{"compound": "monoclinic HfO2", "system": "Tc on Hf's site, net spin 1 μB at charge -2 and 0 μB at charge -3", "method": "HISS", "remark": "one charge is never the lowest (negative U); a lower electronic state was found; such values missed their lab check", "vertical photoionisation energy for electron release from charge state -3 [eV]": 1.88}